When unstrained HfSiO4 (amorphous) is measured, the band gap is 6.0 eV. At the HSE06@PBE level, HfSiO4 in Ima2 (+1% uniaxial strain along [100]) shows a calculated E_gap of 6.16 eV.

At the PBE0 level, GaB3N2P2 in #44 (-0.8% biaxial strain parallel to (010)) shows a calculated E_gap of 2.74 eV.